{"formula": "CaY₄Al₅", "sg": "P4/mmm", "xc": "r2SCAN meta-GGA", "volume [Å³/atom]": 24}
{"formula": "NdAsS", "sg": "Pnma", "xc": "r2SCAN meta-GGA", "elastic constant (C44) [GPa]": 83.7, "elastic constant (C55) [GPa]": 41.0, "elastic constant (C66) [GPa]": 41.5}
{"formula": "Sr2Pd6Ge", "sg": "C2/m", "xc": "r2SCAN meta-GGA", "mean interband ε2 from 800 to 2500 nm": 39}
{"formula": "Fe₅GaAl₂", "sg": "I4/mmm", "xc": "r2SCAN meta-GGA", "interband ε2 (0.5 eV)": 86, "interband ε2 (0.75 eV)": 41, "interband ε2 (1 eV)": 25, "interband ε2 (1.25 eV)": 18, "interband ε2 (1.5 eV)": 16, "interband ε2 (2 eV)": 15}
{"formula": "Zr6SiBi2", "sg": "P-62m", "xc": "r2SCAN meta-GGA", "elastic constant (C11) [GPa]": 188, "elastic constant (C12) [GPa]": 89.9, "elastic constant (C13) [GPa]": 68.5, "elastic constant (C33) [GPa]": 181, "elastic constant (C44) [GPa]": 65.6}
{"formula": "La₆As₅F", "sg": "C2/m", "xc": "r2SCAN+rVV10", "states at the Fermi level [per eV per atom]": 0.32}
{"formula": "Eu₂CuS₃", "sg": "Pnma", "xc": "r2SCAN meta-GGA", "calculated whole band gap of the insulating spin [eV]": 1.69}
{"formula": "Mg2HfFe9", "sg": "R-3m", "xc": "r2SCAN meta-GGA", "states at the Fermi level [per eV per atom]": 0.63}
{"formula": "Y₂Pt₂Cu", "sg": "Immm", "xc": "r2SCAN meta-GGA", "plasma frequency [eV]": 3.46, "rms Fermi velocity [×10⁵ m/s]": 4.53, "resistivity times mean free path [×10⁻¹⁶ Ω m²]": 20.7, "lowest plasma frequency [eV]": 2.41, "highest plasma frequency [eV]": 4.73, "resistivity times mean free path along best axis [×10⁻¹⁶ Ω m²]": 12.4}
{"formula": "RbCrOsO₆", "sg": "P312", "xc": "r2SCAN meta-GGA", "energy above hull [meV/atom]": 103, "cohesive energy [eV/atom]": 4.85, "density [g/cm³]": 4.99, "formation energy with spin-orbit coupling [eV/atom]": -1.587}
{"formula": "FrAtCl2", "sg": "R-3m", "xc": "HSE06 hybrid DFT", "calculated band gap [eV]": 3.0}
{"formula": "CrMnIr₆", "sg": "P6̄m2", "xc": "r2SCAN meta-GGA", "states at Fermi level with spin-orbit coupling [per eV per atom]": 0.74, "cohesive energy with spin-orbit coupling [eV/atom]": 5.84}
{"formula": "Hg₄CdF₁₂", "sg": "I4/mmm", "xc": "HSE06 hybrid DFT", "calculated band gap with spin-orbit coupling [eV]": 0.00}
{"formula": "antiperovskite Fe₃SnC", "xc": "r2SCAN meta-GGA", "permittivity at 633 nm (ε1)": 6.7, "permittivity at 633 nm (ε2)": 16}
{"formula": "CaSe2", "sg": "Pa-3", "xc": "r2SCAN+rVV10", "elastic constant (C11) [GPa]": 69.4, "elastic constant (C12) [GPa]": 30.4, "elastic constant (C44) [GPa]": 12.2}
{"formula": "Li5La5Si4N12", "sg": "P-4b2", "xc": "r2SCAN meta-GGA", "bulk over shear modulus": 1.79, "longitudinal sound speed [km/s]": 6.98, "transverse sound speed [km/s]": 3.95, "mean sound speed [km/s]": 4.40, "Debye temperature [K]": 555, "minimum lattice thermal conductivity [W/(m K)]": 1.5}